We ran r2SCAN+rVV10 on CoCp(CO)2 adsorbed on bare CoSi2(111), ending in a Si-Co-Si trilayer (coverage 0.91 per nm², intact) (remark: partly dissociated, with a bond stretched by over 18%) and found that its shortest Co_ads–Si_surf bond distance is 2.33 angstrom, its shortest C_ads–Co_surf bond distance is 1.80 angstrom, its maximum adsorption-induced Co–C bond length change is 0.358 angstrom, its maximum adsorption-induced C–O bond length change is 0.028 angstrom and its largest Δd(C-C) on adsorption is -0.012 angstrom.
When CoCp(CO)2 adsorbed on dried amorphous SiO2, with strained, exposed Si and 1.4 free OH per nm² (coverage 0.69 per nm², intact) is calculated with r2SCAN+rVV10 (remark: one small patch, and a learned potential made the glass; the surface is metastable, as it has a lower form; at best metastable, as a reacted form is lower in r2SCAN+rVV10), the shortest Co_ads–Si_surf bond distance is 2.62 angstrom and the maximum adsorption-induced Co–C bond length change is 0.022 angstrom.